{"compound": "Ge-substituted rutile TiO2 (1 Ge_Ti per 8-f.u. cell)", "system": "(101) epi layer, fully strained to IrO2, sp. gr. P-1", "method": "r²SCAN+rVV10", "remark": "not checked against measurements", "effective coordination number (ECoN) of Ge": 6, "greatest distance of any Ge atom from its ideal site [Å]": 0.00, "greatest distance of any O atom from its ideal site [Å]": 0.08}
{"compound": "monoclinic (P21/c) ZrO2 with Ge on 6.25% of the cation sites", "system": "clamped to the polar phase's (111) plane at -1% biaxial strain, in its own lowest orientation, one quasi-random Zr30Ge2O64 cell", "method": "r²SCAN+rVV10", "remark": "the monoclinic phase is strongly distorted", "Ge effective coordination number": 5.3, "average bond length of Ge [Å]": 1.902, "Zr effective coordination number": 6.2, "average bond length of Zr [Å]": 2.123, "O effective coordination number": 3.1, "average bond length of O [Å]": 2.105}
{"compound": "Ge-doped m-ZrO2 (P21/c), 9.38 cat% Ge", "system": "fully relaxed, single Zr29Ge3O64 SQS", "method": "r²SCAN+rVV10", "remark": "the monoclinic phase is strongly distorted", "Ge effective coordination number": 5.1, "average bond length of Ge [Å]": 1.888, "Zr effective coordination number": 6.4, "average bond length of Zr [Å]": 2.127, "O effective coordination number": 3.1, "average bond length of O [Å]": 2.098}
{"compound": "tetragonal P42/nmc phase of ZrO2 with Ge on 6.25% of the cation sublattice and charge-uncompensated vacancies on 1.56% of the O sublattice", "system": "fully relaxed, single Zr30Ge2O63 SQS", "method": "r²SCAN+rVV10", "Ge effective coordination number": 3.5, "average bond length of Ge [Å]": 1.872, "Zr effective coordination number": 6.5, "average bond length of Zr [Å]": 2.143, "O effective coordination number": 3.1, "average bond length of O [Å]": 2.119}
{"compound": "rutile TiO2 with 1 Ge for Ti in 8 formula units", "system": "(110) film clamped to the lattice of SnO2, space group P1", "method": "r²SCAN+rVV10", "remark": "not checked against measurements; for one orientation of the dopants", "effective coordination number (ECoN) of Ge": 6, "greatest distance of any Ge atom from its ideal site [Å]": 0.12, "greatest distance of any O atom from its ideal site [Å]": 0.22}
{"compound": "tetragonal (P42/nmc) Hf0.5Zr0.5O2 with Ge on 3.12% of the cation sites and uncompensated vacancies on 3.12% of the O sites", "system": "stress-free, one quasi-random Zr16Hf15GeO62 cell", "method": "r²SCAN+rVV10", "Ge effective coordination number": 2.4, "average bond length of Ge [Å]": 2.085, "Hf effective coordination number": 6.4, "average bond length of Hf [Å]": 2.126, "Zr effective coordination number": 6.5, "average bond length of Zr [Å]": 2.148}
{"compound": "P42/nmc tetragonal ZrO2 containing 6.25% germanium on the metal sites", "system": "fully relaxed, single Zr30Ge2O64 SQS", "method": "r²SCAN+rVV10", "Ge effective coordination number": 4.0, "average bond length of Ge [Å]": 1.799, "Zr effective coordination number": 6.6, "average bond length of Zr [Å]": 2.146, "O effective coordination number": 3.0, "average bond length of O [Å]": 2.104}
{"compound": "t-phase (P42/nmc) ZrO2 with Ge dopants on 12.5% of cation sites filling adjacent cation planes in turn, planes normal to c in the polar phase", "system": "unstrained Zr28Ge4O64 supercell", "method": "r²SCAN+rVV10", "Ge effective coordination number": 4.0, "average bond length of Ge [Å]": 1.786, "Zr effective coordination number": 6.6, "average bond length of Zr [Å]": 2.148, "O effective coordination number": 2.8, "average bond length of O [Å]": 2.066}
{"compound": "P42/nmc tetragonal Hf0.5Zr0.5O2 containing 6.25% germanium on the metal sites", "system": "polar-phase (111) in-plane lattice, ε∥ = -3%, this phase in its lowest-energy epitaxial orientation, single quasirandom Hf15Zr15Ge2O64 supercell", "method": "r²SCAN+rVV10", "remark": "the tetragonal cell is distorted, and is tetragonal only on average", "Ge effective coordination number": 4.0, "average bond length of Ge [Å]": 1.784, "Hf effective coordination number": 6.2, "average bond length of Hf [Å]": 2.112, "Zr effective coordination number": 6.6, "average bond length of Zr [Å]": 2.136}
{"compound": "monoclinic (P21/c) Hf0.25Zr0.75O2 with Ge on 3.12% of the cation sites", "system": "stress-free, one quasi-random Zr24Hf7GeO64 cell", "method": "r²SCAN+rVV10", "Ge effective coordination number": 5.7, "average bond length of Ge [Å]": 1.932, "Zr effective coordination number": 6.6, "average bond length of Zr [Å]": 2.137, "Hf effective coordination number": 6.7, "average bond length of Hf [Å]": 2.128}
{"compound": "Ge-doped m-ZrO2 (P21/c), 18.8 cat% Ge", "system": "fully relaxed, single Zr26Ge6O64 SQS", "method": "r²SCAN+rVV10", "remark": "the monoclinic phase is strongly distorted", "Ge effective coordination number": 5.0, "average bond length of Ge [Å]": 1.879, "Zr effective coordination number": 6.2, "average bond length of Zr [Å]": 2.115, "O effective coordination number": 2.8, "average bond length of O [Å]": 2.054}
{"compound": "antipolar orthorhombic Pbca Hf0.25Zr0.75O2 with a germanium cation fraction of 6.25%", "system": "fully relaxed, single Zr23Hf7Ge2O64 SQS", "method": "r²SCAN+rVV10", "Ge effective coordination number": 5.8, "average bond length of Ge [Å]": 1.946, "Zr effective coordination number": 6.8, "average bond length of Zr [Å]": 2.145, "Hf effective coordination number": 6.8, "average bond length of Hf [Å]": 2.135}
{"compound": "periodic stack of TiO2 and GeO2 (100) layers sharing one rutile lattice", "system": "alternating 5 and 1 cation layers, stress-free, space group P2/m", "method": "r²SCAN+rVV10", "remark": "not checked against measurements", "effective coordination number (ECoN) of Ge": 6, "greatest distance of any Ge atom from its ideal site [Å]": 0.00, "greatest distance of any O atom from its ideal site [Å]": 0.08}